{"formula": "ISb2Se8", "sg": "I422", "xc": "PW91", "DOS within ~0.4 eV of E_F [states/eV per atom]": 0.419}
{"formula": "B6Fe2IrNi3", "sg": "Amm2", "xc": "r2SCAN", "DOS within ~0.4 eV of E_F [states/eV per atom]": 0.287, "spin polarization near the Fermi level [%]": -3.59, "highest spin magnetic moment among all atomic sites [Bohr magnetons]": 1.795}